Relaxed structures from a DFT study of N on P's site at the P core of the 90° Shockley partial in InP (F-43m)

They can include metastable forms and reference structures, such as a clean host or a free molecule. Learned potentials proposed many of the starting structures, and made any amorphous part.

The defect in the dipole's cell (In288NP287, charge +2, net moment 2 μB), relaxed in r2SCAN:
576
Lattice="20.4103 -20.5032 0.021 22.9027 20.5032 -0.0398 0 0 16.707" pbc="T T T"
P 11.419 -10.684 0.018
P 21.143 -7.261 0.006
P 28.307 -7.255 0.003
In 8.951 -6.399 0.013
In 16.334 -6.398 0.001
In 23.553 -6.397 0.004
In 30.709 -6.412 0.024
P 8.859 -3.834 0.011
P 16.48 -3.838 0
In 18.932 -2.987 0.008
P 3.572 -0.446 0.017
P 19.322 -0.447 0.009
In 8.174 0.444 0.037
In 21.74 0.439 -0.011
P 36.881 2.93 -0.016
P 22.06 2.985 -0.001
P 15.003 3.118 -0.006
In 17.386 3.912 0.005
In 24.483 3.856 -0.007
P 31.885 6.335 0.032
P 24.595 6.411 -0.002
P 17.44 6.452 0.01
In 27.02 7.247 0.001
In 34.306 7.233 -0.013
In 19.836 7.285 0.001
P 19.842 9.835 0.005
P 27.053 9.811 -0.007
In 15.04 10.643 0.031
In 22.239 10.69 -0.01
In 29.472 10.662 0.004
P 22.183 13.249 -0.02
P 29.44 13.231 -0.02
In 17.389 14.034 -0.011
In 24.588 14.094 -0.027
In 31.866 3.752 0.101
P 15.004 13.186 0.087
In 14.551 0.608 0.209
In 33.171 -3.104 0.267
P 33.927 -0.631 0.89
In 12.046 0.644 1.436
P 36.001 -0.632 1.731
P 12.751 -3.716 1.949
In 12.673 -6.309 2.038
P 30.048 -0.509 2.004
In 25.38 0.433 1.996
In 40.858 0.444 2.021
P 11.434 3.075 2.008
In 6.753 3.902 2.03
In 13.795 3.99 2.045
In 9.061 7.307 2.037
P 20.824 16.643 2.039
In 23.215 17.504 2.035
P 22.863 20.056 2.022
P 17.631 -17.511 2.077
In 20.039 -16.649 2.082
P 19.916 -14.097 2.086
P 27.089 -14.061 2.074
In 15.031 -13.271 2.093
In 22.318 -13.239 2.085
P 15.039 -10.689 2.091
P 22.287 -10.685 2.088
P 29.447 -10.663 2.083
In 31.857 -9.878 2.089
In 10.216 -9.787 2.111
In 17.466 -9.825 2.093
In 24.684 -9.821 2.089
P 17.521 -7.256 2.101
P 24.722 -7.268 2.09
P 31.84 -7.345 2.096
P 10.235 -7.196 2.098
In 19.95 -6.406 2.096
In 27.121 -6.424 2.087
P 27.233 -3.869 2.078
P 5.214 -3.835 2.096
P 20.118 -3.845 2.099
In 36.504 -3.144 2.092
In 7.638 -2.962 2.131
In 22.553 -2.976 2.076
In 29.628 -3.048 2.064
In 15.286 -2.937 2.074
P 22.934 -0.432 2.064
In 4.757 0.432 2.108
In 18.246 0.431 2.134
P 4.399 2.976 2.066
P 18.495 2.984 2.097
P 25.706 2.979 2.065
In 35.547 3.712 2.072
In 28.168 3.795 2.068
In 20.897 3.852 2.095
P 35.511 6.31 2.064
P 21 6.408 2.093
P 28.245 6.366 2.079
P 13.836 6.517 2.076
In 30.678 7.215 2.126
In 16.251 7.283 2.097
In 23.404 7.271 2.089
P 16.242 9.824 2.114
P 23.434 9.831 2.083
P 30.707 9.801 2.091
In 18.636 10.672 2.092
In 25.847 10.678 2.081
P 18.583 13.223 2.088
P 25.808 13.244 2.067
In 20.97 14.087 2.07
In 28.223 14.101 2.07
In 34.224 -6.535 2.223
P 7.222 -0.41 2.218
P 15.852 -0.434 2.155
P 33.037 2.873 2.243
P 34.154 -4 2.396
In 32.352 0.405 2.641
P 12.186 -0.396 3.855
P 39.574 -0.438 4.041
In 28.831 0.408 4.046
In 37.088 0.424 3.979
In 11.605 -2.904 4.096
P 26.44 -0.445 4.138
In 1.135 0.431 4.139
P 14.9 3.003 4.128
P 36.856 2.967 4.141
P 7.917 3.127 4.146
In 39.294 3.836 4.12
In 10.302 3.982 4.101
P 10.261 6.508 4.126
P 24.428 16.64 4.132
In 19.633 17.524 4.124
P 21.233 -17.522 4.171
In 23.623 -16.652 4.174
P 16.28 -14.106 4.174
P 23.507 -14.103 4.175
In 18.699 -13.247 4.174
In 25.895 -13.24 4.173
P 11.425 -10.691 4.191
P 18.679 -10.687 4.177
P 25.855 -10.695 4.177
In 28.248 -9.857 4.174
In 13.837 -9.777 4.171
In 21.092 -9.831 4.177
P 21.143 -7.273 4.18
P 28.247 -7.322 4.181
P 13.866 -7.187 4.154
In 30.657 -6.576 4.19
In 16.319 -6.37 4.188
In 23.55 -6.406 4.178
In 9.024 -6.284 4.188
P 30.627 -4.057 4.176
P 23.698 -3.851 4.176
P 37.696 -3.9 4.197
P 16.447 -3.803 4.2
P 9.052 -3.669 4.186
In 3.93 -3.011 4.174
In 18.926 -2.972 4.19
In 26.104 -2.99 4.171
P 3.547 -0.461 4.157
P 19.346 -0.435 4.248
In 14.641 0.441 4.212
In 21.785 0.429 4.187
P 29.36 2.927 4.186
P 22.084 2.979 4.174
In 17.308 3.843 4.173
In 24.507 3.843 4.161
P 31.882 6.337 4.239
P 17.399 6.399 4.187
P 24.615 6.406 4.168
In 27.04 7.25 4.169
In 34.311 7.222 4.159
In 12.661 7.319 4.174
In 19.8 7.255 4.177
P 19.821 9.81 4.178
P 27.08 9.824 4.163
P 12.638 9.851 4.179
In 15.052 10.627 4.213
In 22.22 10.673 4.17
In 29.499 10.704 4.171
P 22.17 13.232 4.159
P 29.503 13.29 4.152
In 17.395 14.049 4.185
In 24.573 14.082 4.151
In 8.265 0.62 4.317
In 31.853 3.757 4.328
P 15.027 13.162 4.264
In 32.92 -3.125 4.476
P 32.255 -0.64 5.124
In 10.966 0.637 5.803
P 30.182 -0.642 5.962
P 36.129 -0.502 6.126
In 40.82 0.431 6.135
P 4.396 2.986 6.242
P 11.427 3.097 6.197
In 13.842 3.904 6.244
P 35.562 6.397 6.249
In 9.064 7.305 6.225
In 25.846 10.667 6.248
P 25.803 13.232 6.237
In 20.969 14.092 6.245
In 28.217 14.085 6.234
P 20.819 16.652 6.224
In 23.21 17.513 6.22
P 22.855 20.066 6.179
P 17.607 -17.52 6.254
In 20.022 -16.66 6.259
P 19.905 -14.104 6.266
P 27.089 -14.059 6.271
In 15.075 -13.225 6.264
In 22.31 -13.248 6.267
P 15.056 -10.656 6.257
P 22.279 -10.692 6.269
P 29.449 -10.661 6.265
In 31.853 -9.855 6.295
In 10.217 -9.791 6.278
In 17.483 -9.815 6.265
In 24.676 -9.829 6.265
P 17.535 -7.253 6.263
P 24.71 -7.277 6.271
P 31.842 -7.32 6.3
P 10.232 -7.198 6.275
In 19.962 -6.404 6.269
In 27.111 -6.449 6.276
In 12.67 -6.315 6.262
P 5.204 -3.855 6.253
P 27.199 -3.898 6.278
P 20.129 -3.848 6.273
P 12.739 -3.719 6.263
In 29.592 -3.132 6.289
In 7.624 -2.975 6.253
In 22.565 -2.983 6.283
In 36.501 -3.048 6.273
In 15.251 -2.915 6.301
P 7.061 -0.453 6.295
P 22.942 -0.441 6.279
In 4.658 0.437 6.25
In 18.095 0.437 6.311
In 25.357 0.445 6.262
P 18.474 2.979 6.262
P 25.688 2.988 6.264
In 20.888 3.84 6.254
In 28.138 3.815 6.262
In 35.643 3.837 6.272
In 6.757 3.904 6.265
P 20.996 6.4 6.26
P 28.236 6.381 6.269
P 13.824 6.454 6.26
In 30.664 7.243 6.305
In 16.233 7.263 6.279
In 23.403 7.26 6.252
P 16.236 9.807 6.303
P 23.432 9.822 6.253
P 30.701 9.82 6.267
In 18.633 10.655 6.269
P 18.588 13.206 6.266
In 34.236 -6.522 6.366
P 15.615 -0.368 6.414
P 33.223 2.934 6.427
P 34.183 -3.982 6.474
In 33.848 0.46 6.814
P 10.535 -0.467 8.07
In 29.15 0.368 8.239
In 37.364 0.399 8.161
P 21.232 -17.524 8.346
In 25.898 -13.198 8.349
In 28.275 -9.799 8.349
P 13.892 -7.228 8.331
In 3.961 -2.996 8.348
In 11.282 -2.949 8.265
P 39.752 -0.456 8.27
P 26.646 -0.439 8.28
In 1.127 0.426 8.328
In 21.74 0.439 8.34
P 29.4 2.923 8.332
P 36.884 2.931 8.341
P 7.942 3.002 8.326
P 22.06 2.986 8.349
P 15.003 3.118 8.349
In 24.483 3.856 8.345
In 39.296 3.851 8.317
In 10.285 3.956 8.3
P 24.595 6.411 8.348
P 10.254 6.488 8.311
In 34.307 7.236 8.342
In 12.653 7.312 8.348
P 27.053 9.811 8.344
In 22.239 10.69 8.342
P 22.183 13.249 8.333
P 29.44 13.231 8.333
In 24.588 14.095 8.326
P 24.454 16.655 8.305
In 19.615 17.489 8.323
In 23.621 -16.653 8.352
P 16.285 -14.093 8.357
P 23.518 -14.098 8.353
In 18.703 -13.237 8.357
P 11.42 -10.681 8.372
P 18.681 -10.675 8.358
P 25.878 -10.653 8.353
In 13.842 -9.805 8.351
In 21.096 -9.82 8.359
P 21.146 -7.26 8.363
P 28.307 -7.252 8.365
In 8.951 -6.399 8.366
In 16.335 -6.397 8.353
In 23.557 -6.395 8.362
In 30.711 -6.414 8.378
P 37.659 -3.922 8.371
P 8.858 -3.834 8.363
P 16.48 -3.838 8.35
P 23.748 -3.836 8.378
In 18.933 -2.987 8.356
In 26.176 -2.969 8.395
P 3.572 -0.446 8.373
P 19.321 -0.446 8.36
In 8.173 0.444 8.393
In 17.385 3.912 8.357
P 31.884 6.341 8.39
P 17.44 6.452 8.364
In 27.02 7.247 8.352
In 19.835 7.285 8.352
P 19.842 9.835 8.356
P 12.629 9.854 8.374
In 15.04 10.642 8.391
In 29.472 10.663 8.356
P 15.004 13.186 8.441
In 17.389 14.036 8.351
P 30.764 -3.856 8.459
In 31.867 3.759 8.467
In 33.174 -3.089 8.626
In 14.55 0.608 8.561
P 33.928 -0.618 9.245
In 12.045 0.643 9.791
P 36 -0.628 10.085
P 12.748 -3.717 10.301
P 17.635 -17.509 10.433
In 20.043 -16.647 10.437
P 19.92 -14.094 10.441
P 27.094 -14.05 10.429
In 15.031 -13.271 10.446
In 22.322 -13.236 10.44
P 15.038 -10.689 10.444
P 22.294 -10.681 10.444
P 29.449 -10.645 10.438
In 17.465 -9.826 10.447
In 24.692 -9.818 10.447
P 24.726 -7.266 10.448
In 19.946 -6.406 10.449
In 12.671 -6.309 10.391
P 5.216 -3.835 10.449
In 22.529 -2.971 10.437
In 15.282 -2.939 10.423
P 30.076 -0.595 10.411
P 22.926 -0.429 10.418
In 25.373 0.44 10.354
In 40.861 0.446 10.378
P 4.402 2.982 10.42
P 18.495 2.983 10.448
P 25.701 2.985 10.421
P 11.436 3.074 10.363
In 35.547 3.712 10.428
In 28.161 3.805 10.427
In 6.755 3.911 10.384
In 20.895 3.853 10.445
In 13.798 3.985 10.404
P 35.51 6.309 10.418
P 21 6.409 10.443
P 28.242 6.374 10.434
P 13.842 6.511 10.443
In 9.066 7.322 10.395
In 23.404 7.273 10.439
P 23.434 9.833 10.434
P 30.706 9.804 10.445
In 18.641 10.668 10.447
In 25.847 10.681 10.431
P 18.587 13.219 10.444
P 25.809 13.246 10.419
In 20.973 14.086 10.425
In 28.224 14.102 10.423
P 20.834 16.642 10.404
In 23.222 17.507 10.393
P 22.866 20.059 10.379
In 10.216 -9.787 10.465
In 31.837 -9.806 10.48
P 17.518 -7.256 10.454
P 31.805 -7.255 10.507
P 10.234 -7.195 10.451
In 27.12 -6.419 10.455
P 27.319 -3.873 10.493
P 20.101 -3.844 10.455
In 36.462 -3.139 10.481
In 7.639 -2.962 10.484
P 15.85 -0.437 10.506
In 4.758 0.437 10.463
In 18.243 0.43 10.483
In 30.676 7.22 10.481
In 16.255 7.283 10.453
P 16.247 9.823 10.472
In 34.217 -6.532 10.568
P 7.221 -0.41 10.573
P 33.039 2.868 10.603
In 29.772 -3.179 10.726
P 34.093 -4.002 10.777
In 32.353 0.401 11.008
P 12.185 -0.397 12.21
In 37.085 0.427 12.33
P 39.571 -0.436 12.394
In 28.822 0.411 12.384
P 21.243 -17.514 12.526
In 23.632 -16.637 12.527
P 16.28 -14.106 12.528
P 23.525 -14.086 12.529
In 18.699 -13.247 12.527
In 25.914 -13.208 12.527
P 11.422 -10.694 12.545
P 18.679 -10.687 12.53
P 25.894 -10.655 12.531
In 13.834 -9.779 12.525
In 21.092 -9.831 12.53
In 28.291 -9.786 12.529
P 21.139 -7.273 12.533
P 13.863 -7.189 12.508
P 28.318 -7.234 12.536
In 16.315 -6.372 12.541
In 23.544 -6.406 12.53
In 9.025 -6.283 12.542
In 30.662 -6.224 12.549
P 23.682 -3.851 12.528
P 9.053 -3.669 12.54
In 3.936 -3.008 12.528
In 18.906 -2.97 12.541
In 26.085 -2.999 12.519
In 11.605 -2.905 12.45
P 3.549 -0.458 12.511
P 26.43 -0.449 12.489
In 1.139 0.438 12.494
In 21.775 0.435 12.538
P 29.352 2.928 12.538
P 14.906 2.994 12.482
P 22.078 2.984 12.526
P 36.858 2.968 12.495
P 7.918 3.131 12.5
In 17.312 3.841 12.527
In 39.296 3.837 12.475
In 24.499 3.85 12.513
In 10.304 3.984 12.455
P 17.404 6.396 12.54
P 24.612 6.412 12.52
P 10.263 6.513 12.479
In 34.309 7.219 12.513
In 12.659 7.333 12.528
In 19.805 7.252 12.531
In 27.034 7.262 12.52
P 19.827 9.807 12.531
P 27.078 9.833 12.516
P 12.64 9.868 12.532
In 22.225 10.672 12.523
In 29.499 10.707 12.525
P 22.175 13.231 12.513
P 29.503 13.293 12.506
In 17.391 14.042 12.537
In 24.577 14.082 12.505
P 24.436 16.641 12.486
In 19.627 17.526 12.477
N 30.676 -4.013 12.57
P 37.692 -3.906 12.551
P 16.433 -3.805 12.552
P 19.337 -0.435 12.6
In 14.642 0.434 12.565
P 31.878 6.335 12.593
In 15.056 10.635 12.566
P 15.02 13.169 12.616
In 8.263 0.623 12.67
In 31.846 3.755 12.679
In 32.703 -3.23 12.806
P 32.229 -0.699 13.46
In 10.963 0.638 14.156
P 30.152 -0.701 14.272
In 29.678 -3.239 14.378
P 36.124 -0.502 14.475
In 40.818 0.432 14.489
P 11.429 3.097 14.549
P 22.855 20.069 14.53
P 17.609 -17.519 14.607
In 20.024 -16.659 14.612
P 19.908 -14.103 14.618
P 27.095 -14.048 14.623
In 15.069 -13.232 14.617
In 22.313 -13.246 14.618
P 15.052 -10.662 14.61
P 22.283 -10.691 14.62
P 29.454 -10.644 14.617
In 10.217 -9.791 14.632
In 17.479 -9.818 14.617
In 24.681 -9.83 14.615
In 31.837 -9.785 14.614
P 17.529 -7.256 14.616
P 24.705 -7.28 14.621
P 10.232 -7.199 14.629
P 31.817 -7.234 14.605
In 27.102 -6.457 14.618
In 19.955 -6.406 14.621
In 12.669 -6.316 14.616
P 5.207 -3.854 14.607
P 27.253 -3.914 14.576
P 20.108 -3.85 14.621
P 12.737 -3.72 14.618
In 36.448 -3.053 14.593
In 7.626 -2.974 14.608
In 22.534 -2.979 14.623
P 7.061 -0.452 14.647
P 22.93 -0.439 14.627
In 4.66 0.442 14.603
In 25.342 0.454 14.602
P 4.399 2.991 14.595
P 18.475 2.978 14.618
P 25.681 2.995 14.612
In 20.887 3.841 14.61
In 28.126 3.834 14.601
In 35.63 3.822 14.624
In 6.76 3.913 14.617
In 13.846 3.898 14.593
P 13.831 6.447 14.6
P 20.997 6.4 14.617
P 28.231 6.396 14.617
P 35.555 6.386 14.602
In 9.069 7.319 14.575
In 16.236 7.263 14.63
In 23.404 7.261 14.608
P 23.434 9.822 14.609
P 30.701 9.821 14.62
In 18.638 10.652 14.62
In 25.847 10.669 14.604
P 18.592 13.202 14.616
P 25.805 13.233 14.592
In 20.971 14.092 14.596
In 28.218 14.086 14.589
P 20.825 16.651 14.568
In 23.215 17.516 14.57
In 34.233 -6.516 14.726
In 15.248 -2.917 14.659
In 18.094 0.437 14.667
In 30.663 7.245 14.658
P 16.241 9.807 14.653
P 34.117 -3.979 14.781
P 15.614 -0.37 14.77
P 33.212 2.902 14.77
In 33.829 0.419 15.151
P 10.536 -0.467 16.423
In 29.122 0.389 16.527
In 37.356 0.398 16.513
P 30.766 -3.854 16.644
In 11.282 -2.949 16.62
P 39.746 -0.456 16.621
P 26.631 -0.439 16.614
P 21.232 -17.524 16.699
In 23.621 -16.654 16.705
P 16.283 -14.094 16.709
P 23.518 -14.099 16.706
In 18.702 -13.238 16.709
In 25.898 -13.199 16.704
P 18.679 -10.677 16.71
P 25.878 -10.654 16.707
In 13.842 -9.806 16.705
In 21.093 -9.822 16.709
In 28.276 -9.802 16.707
P 13.891 -7.229 16.685
P 37.655 -3.924 16.676
P 23.737 -3.839 16.694
In 3.961 -2.996 16.701
In 26.161 -2.971 16.671
In 1.126 0.426 16.681
P 29.392 2.936 16.657
P 7.942 3.002 16.677
In 39.293 3.85 16.668
In 10.285 3.956 16.65
P 10.255 6.488 16.658
In 12.654 7.31 16.676
P 12.63 9.852 16.669
P 24.453 16.655 16.657
In 19.61 17.489 16.656
